| Formula | Space group | System | Method | Remark | Effective mass of electrons [m₀] |
|---|---|---|---|---|---|
| CdMn2O4 | Fddd | - | WC | - | 0.85 |
| MgPbSSe | Pmm2 | - | revPBE | - | 0.62 |
| InZn2LiSe4 | I-42m | at 0.5 GPa | DFT-r2SCAN | - | 0.18 |
| ordered In0.75Al0.25N | Pm | - | PBE+D3 | doubtful: the gap is so narrow that the bands may be inverted | 0.06 |
| BiAgK2I6 | Fm-3m | at 2 GPa | DFT-PBE | - | 0.20 |
| ordered In0.25Ga0.75S | P3m1 | - | PBE+D3 | - | 0.18 |
| Cd3MnTe4 | Pmm2 | - | DFT (LDA) | - | 0.11 |
| ordered ZnSe0.25S0.75 | P-43m | - | DFT-PBEsol | - | 0.15 |
| AlGa2Sc3N6 | P3m1 | - | AM05 | - | 0.27 |
| cubic HfO2 | Fm-3m | - | DFT (LDA) | - | 0.77 |
| rock-salt MgS | Fm-3m | - | GLLB-SC | - | 0.39 |
| VAsO5 | P-1 | +3% biaxial strain in the (001) plane | PBE+D3(BJ) | doubtful | 5.10 |
| Hf3SiO8 | C2/m | - | optB88-vdW | - | 0.71 |
| MgKCsSe2 | P-4m2 | at 4.5 GPa | DFT-r2SCAN | - | 0.52 |
| LiInH2F2 | R3m | at 8 GPa | optB88-vdW | - | 0.49 |
| ordered Ba0.5Sr0.5ZrO3 | Pmm2 | -1% uniaxial strain along [100] | DFT-PBEsol | - | 0.60 |